Simulation summary

| formula | symmetry | method | calculated minimum direct band gap [eV] | measured |
|---|---|---|---|---|
| In2Sn3I2 | P-4m2 | HSE06 | 0.06 | - |
| InLiSe2 | R-3m | r²SCAN+rVV10 | 1.49 | InLiSe2 (orthorhombic, Pna21): band gap 2.86 eV (direct) |